Simulation summary

Calculations on interstitial carbon close to the interface of SiO2 with the (1-100) face of 4H-SiC (depth 2.4 Å on the 4H-SiC side of interface 1, 1-C/2-Si bonded at q = +2, 1-C/3-Si bonded at q = -2) with TASK (remark: one site in one model; the defect moves or rebonds away from this site; its depth differs with its charge; the same calculation in HSE06 missed its lab check) yield an effective correlation energy U (charge +1) of 0.58 eV, an effective correlation energy U (charge 0) of 0.88 eV and an effective correlation energy U (charge -1) of 0.47 eV.
Calculations on a surface O atom (bonded to 2 H and Hf; donating an H bond to O; 1.1 Å below the adsorbate-free surface's top heavy atom) beside intact adsorbed NbCl5 on amorphous HfO2 with 6.7 OH per nm² (coverage 0.84 per nm²) with HSE06 ΔSCF on r2SCAN+rVV10 geometries (remark: its lab check passed, but had no case like this; one small patch, and a learned potential made the glass; a bond of the surface opens) yield a core-level O 1s binding energy (from the vacuum level of the adsorbate-free surface, calibrated to one measured line) of 538.23 eV and a core-level O 1s binding-energy shift (relative to the substrate's own line) of 3.88 eV.